{"compound": "Bi1 In1 Pd4 Sb2", "space_group": "Cc", "method": "r2SCAN meta-GGA", "calculated Eg [eV]": 0.00}
{"compound": "ordered Sc0.5Ga0.25Al0.25N", "space_group": "I-4", "system": "uniaxial [110] strain of +3%, laterally clamped", "method": "GW (G0W0@HSE06)", "calculated Eg [eV]": 4.19}
{"compound": "Nb1 O5 Ta1", "space_group": "Pm", "method": "LAK", "calculated Eg [eV]": 2.28}
{"compound": "Ag2 Ba2 Se1 Te2", "space_group": "C2/m", "method": "sX-LDA", "calculated Eg [eV]": 1.70}
{"compound": "F8 Tl1 V1", "space_group": "Amm2", "system": "uniaxial [001] strain of +2%, laterally clamped", "method": "evGW0@r2SCAN", "calculated Eg [eV]": 4.57}
{"compound": "ordered W0.75Mo0.25O3", "space_group": "Pmmm", "system": "+1.6% biaxial strain in (010), no Poisson relaxation", "method": "r2SCAN meta-GGA", "calculated Eg [eV]": 0.62}
{"compound": "Ag2 Hf1 O6 S1", "space_group": "Fm-3m", "method": "r2SCANh", "calculated Eg [eV]": 3.56}
{"compound": "C4H7BrINS2", "space_group": "Cc", "system": "at 12 GPa", "method": "rVV10", "calculated Eg [eV]": 2.12}